DFT results

Calculations on the Ti_Zr defect in tetragonal Zr₂CoZn (P4/mmm) (1 in 16) with PBEsol+DMFT yield a largest persistent d-electron local moment in the paramagnet of 0.519 μ_B and a maximum instantaneous local moment of a d shell of 1.662 μ_B.

Calculations on tetragonal Rb₂MnBr₄ (I4/mmm) with HSE06 yield a calculated largest eigenvalue gap in the neighborhood of the Fermi level of 4.580 eV, a calculated energy gap between occupied and unoccupied states of 4.580 eV and a maximum atom-resolved spin moment of 4.617 μ_B.

With LDA, we obtain for the (112̄0) surface plane of rhombohedral BaAu₃Si (R3m) (10.1 Å film) (remark: doubtful: the cells may differ in a second way, such as a distortion that only some of them made, so their differences needn't come from the stated change) a density of states N(E) averaged over approximately E_F ± 0.2 eV of 0.510 states/eV per atom.

With HSE06, we obtain for the W_In defect in fluorite-type PtIn₂ (1 in 16) a density of states N(E) averaged over approximately E_F ± 0.4 eV of 0.419 states/eV per atom.

Calculations on the Cᵢ⁰ defect in trigonal Y₂HfN₃ (P3̄m1) (24-atom cell, from the pure elements) with r2SCAN+rVV10+SOC yield an E_f of 4.0 eV.

With PET-MAD-S 1.6 (machine-learned potential), we obtain for the V_Ir⁰ defect in rhombohedral La₈Ir₃PdAu₄ (R3̄m) (32-atom cell, from the pure elements) an E_f of 1.5 eV.

With PBEsol, we obtain for MnFe6Ga6 (Immm) a unit cell dimension a of 4.890 Å, a lattice parameter b of 8.245 Å and a lattice parameter c of 8.463 Å.

With r2SCAN, we obtain for Hf substituting for Nb in Ti2NbSn (P42/mmc) (1 in 8) a unit cell dimension a of 5.289 Å, a lattice parameter c of 5.229 Å, an avg. dopant–NN distance (2 neighbors) of 2.724 Å and a change in cell volume per atom of 0.787 %.

Experimentally, undoped CdSnO3 (ilmenite, R-3) has a band gap of 3.07 eV. Calculations on the P_Sn defect in ilmenite CdSnO₃ (R3̄) (1 in 8) with HSE06 yield a calculated largest eigenvalue gap in the neighborhood of the Fermi level of 2.411 eV and a calculated energy gap between occupied and unoccupied states of 0.000 eV.

Calculations on In2Ga3AlP4Sb2 (Cm) with HSE06 yield a calculated bandgap energy of 0.5 eV.

Calculations on the (010) surface plane of monoclinic SrAgBiSe₃ (P2₁/m) (10.4 Å film) with rev-vdW-DF2 yield an electron affinity (EA) of 4.1 eV.

With PBEsol, we obtain for the Sn_In defect in tetragonal Hf₂CrIn (P4/mmm) (1 in 8) a density of states N(E) averaged over approximately E_F ± 0.4 eV of 0.700 states/eV per atom.

Calculations on the (100) surface plane of tetragonal Hf₂Au₃ (P4/nmm) (7.0 Å film) with r2SCAN+SOC yield a work function φ of 4.0 eV.

With r2SCAN, we obtain for rhombohedral Ba₃Ru₂O₈ (R3̄m) (remark: doubtful: the average over energy may be far from the value at the Fermi level itself, and can even change the other way) a density of states N(E) averaged over approximately E_F ± 0.4 eV of 0.411 states/eV per atom.

Calculations on triclinic Ga₁₄PbAl₁₀N₂₅ (P1) with HSE06 yield a calculated largest eigenvalue gap in the neighborhood of the Fermi level of 2.157 eV, a calculated energy gap between occupied and unoccupied states of 0.682 eV and a maximum atom-resolved spin moment of 0.193 μ_B.

Calculations on the Ga_In⁰ defect (next to 1 Ga, 2 Se and 1 Te) in a sheet of In₂Ga₄Te₅Se (36-atom cell) with HSE06 yield a calculated largest eigenvalue gap in the neighborhood of the Fermi level of 2.140 eV and a calculated energy gap between occupied and unoccupied states of 2.140 eV.

Calculations on the Ge_P defect in trigonal GaAlPAs (P3m1) (1 in 9) with PBEsol (remark: doubtful) yield a total magnetization of the cell of 0.120 μ_B and a maximum atom-resolved spin moment of 0.009 μ_B.

Calculations on the (112̄0) surface plane of trigonal Mg₂CdHgTe₄ (P3m1) (11.4 Å film) with r2SCAN+D3(BJ)+SOC (remark: doubtful: it includes the strain energy of another functional's geometry) yield a surface formation energy of 0.4 J m⁻².

With MACE-MPA-0 (machine-learned potential), we obtain for the (001) surface plane of orthorhombic SrZnGa₂ (Cmcm) (13.4 Å film) a surface formation energy of 0.3 J m⁻².

Calculations on Mg2SnSiAs4 (I-4) with HSE06 yield a formation energy from the elements of -0.4 eV/atom.

With r2SCAN, we obtain for RhGa4Al (I4/mcm) a unit cell dimension a of 6.400 Å and a lattice parameter c of 9.633 Å.

With LDA, we obtain for a neutral Sn-on-Ge antisite in a sheet of Ge2SnF8 (33-atom cell) (remark: doubtful) a VBM depth below vacuum of 7.2 eV.

With PBEsol, we obtain for a slab model of the (110) surface of Ru₄RhAl₅ (about 9 Å thick ({310} on the underlying cubic axes)) a density of states N(E) averaged over approximately E_F ± 0.2 eV of 0.861 states/eV per atom.

Calculations on tetragonal MgY₂ScC (P4/mmm) with TM yield a density of states N(E) averaged over approximately E_F ± 0.4 eV of 0.918 states/eV per atom.